Computed values

formula & system & method & remark & (+2/+1) charge transition level above the VBM of amorphous Al$_{2}$O$_{3}$ [eV] & (+1/0) charge transition level above the VBM of amorphous Al$_{2}$O$_{3}$ [eV] \\
\hline
substitutional silicon (Si_Al) near the interface in an amorphous Al$_{2}$O$_{3}$-on-SiO$_{2}$ stack, both layers amorphous & 4.9 Å deep in the a-Al$_{2}$O$_{3}$ layer measured from interface 2, bonded to 5 O & HISS & one site in one model; a metastable level in HSE06; the glass itself may hold the carrier; includes a wider rearrangement of the stack; the same calculation in HSE06 missed its lab check & 0.48 & 5.96 \\